transition-state theory on optB88-vdW//r2SCAN+rVV10 predicts that dimethylbis(methylcyclopentadienyl)hafnium adsorbed on a full inhibitor layer of acetylacetone (enol) (bound by Hacac + OH* → C5H7O2* + H2O; 3.3 per nm²) on amorphous HfO2 with 6.7 OH per nm² (1.19 nm² cell) (remark: not checked against measurements; one patch of a glass that a learned potential made; with estimated vibrations) has an Arrhenius activation energy of molecular desorption at 250 °C of 0.84 eV, a common logarithm of k_des in s⁻¹ for the molecularly adsorbed species leaving intact at 150 °C of 8.3, a common logarithm of k_des in s⁻¹ for the molecularly adsorbed species leaving intact at 250 °C of 10.2 and a common logarithm of k_des in s⁻¹ for the molecularly adsorbed species leaving intact at 350 °C of 11.5.

transition-state theory on optB88-vdW//r2SCAN+rVV10 gives the reaction CoCp(CO)2 → Co(CO)2* + C5H5* (CoCp(CO)2 = dicarbonyl(cyclopentadienyl)cobalt) at a full inhibitor layer of aniline (bound by aniline → C6H6N* + ½ H2; 5.4 per nm²), less one molecule per cell, on bare Cu(111) (1.48 nm² cell, gas at 10 Pa) (remark: not checked against measurements; from a constrained structure, not a true saddle; the inhibitors move aside, over an unknown barrier; with estimated vibrations) a decadic logarithm of the rate coefficient in s⁻¹ for reaction out of the adsorbed state at 250 °C of -19.5.